| crystal | symmetry | system | theory | remark | result | observed |
|---|---|---|---|---|---|---|
| epsilon-Ti$_2$N | P4$_2$/mnm | neutral vacancy on the N sublattice (V$_\text{N}$), 24 atoms/cell | PBE | - | average outward displacement of the defect's nearest neighbors 0.028 angstrom; largest displacement of a host atom 0.062 angstrom | - |
| HfZr$_2$CN$_2$ (010) surface | Immm | film thickness 9.2 Å | WC | doubtful: it includes the strain energy of another functional's geometry | surface energy 1.78 J m⁻² | - |
| TaMoN$_2$ | P3m1 | neutral H interstitial defect (H$_\text{i}$), supercell size: 32 atoms, reference: pure elements | PW91 | doubtful: it includes the strain energy of another functional's geometry | energy of formation 1.61 eV | - |
| rock salt MgO (110) surface | - | film thickness 8.9 Å | SevenNet-l3i5 (machine-learned potential) | - | surface energy 2.06 J m⁻² | MgO (Fm-3m): mean surface energy = 1 J/m² (298 K) |
| ZrTa$_2$C$_3$ (10$\bar{1}$0) surface | P$\bar{3}$m1 | film thickness 5.6 Å | PBE | - | calculated electronic band gap 0.00 eV | - |
| LiNiGa$_2$ | Fm$\bar{3}$m | substitutional Cu on the Ni site (Cu$_\text{Ni}$), 1-in-8 replacement | r2SCAN | - | average DOS within approximately ±0.4 eV of the Fermi level 0.236 states/eV per atom | - |
| TaVF | Cm | - | LDA | without LO-TO splitting | highest optical phonon frequency at Γ 420 cm-1 | - |
| LaAu$_2$ | - | slab cut parallel to the (110) plane, thickness of about 8 Å, with substitution of the outermost Au by In | PBE | - | average DOS within approximately ±0.2 eV of the Fermi level 0.976 states/eV per atom | - |
| MgZnSnGeO6 | R3 | - | PBE+D3(BJ) | - | harmonic average of the effective mass of holes over crystal directions 2.271 m₀ | - |
| ZrTi$_3$ | Imm2 | - | PBE | - | E$_f$ 0.05 eV atom⁻¹ | - |
| alpha-TiCl$_3$ | - | two-dimensional (2D) nanosheet, thickness 1 layer | LDA | - | total magnetic moment per atom 0.25 Bohr magnetons per atom | - |
| beta-Si$_3$N$_4$ (0001) surface | P6$_3$/m | film thickness 5.8 Å | LDA | - | EA 4.15 eV | Si3N4 (amorphous): electron affinity = 2.1 eV |